Computed values

We ran HISS on DyZnSi (space group P-6m2) and found that its density of states within about 0.2 eV of the Fermi level is 0.305 states/eV per atom, its spin polarisation near the Fermi level is -0.98 % and its largest spin moment on one atom is 5.103 μB.
We ran r2SCAN+D3(BJ) on CuBaTeO6 (space group P-31m) and found that its calculated band gap is 0.00 eV.
When NbCo2Ag (space group Fm-3m) is calculated with r2SCAN, the volume is 13.4 Å³/atom.
We ran PBEsol on CoIr2Zr4 (space group R-3m) and found that its formation energy is -0.58 eV/atom.
When Cd3MnS2Se2 (space group R-3m) is calculated with N12, the calculated band gap is 0.00 eV.
When Mo2Ca3O7 (space group I4/mmm) is calculated with r2SCAN, the formation energy is -2.62 eV/atom.
When α-TeO2 (space group P41212) (+2% uniaxial strain along [001]) is calculated with PBEsol, the energy relative to the unstrained cell is 1.812 meV/atom and the uniaxial stress, positive in tension is 2.060 GPa.
When NbBaAs2 (space group P6_3/mmc) is calculated with SevenNet-l3i5 (machine-learned potential), the formation energy is -0.74 eV/atom.
When InGa2BAs4 (space group P-4m2) is calculated with MACE-MPA-0 (machine-learned potential), the lowest optical phonon at the zone centre (negative if imaginary) is 47.16 cm⁻¹.
When KAuF4 (space group P4/mmm) is calculated with optB88-vdW, the density of states within about 0.2 eV of the Fermi level is 0.162 states/eV per atom.
When C12H8N2Te4 (space group P-1) ((001) biaxial strain, ε = +2%) is calculated with HSE06+D3(BJ), the volume is 12.8 Å³/atom.
When Al2ScIn2N5 (space group I-4m2) (lattice parameters set to In2GaAl2N5 values) is calculated with r2SCAN+rVV10, the mean electron effective mass is 0.25 m_e.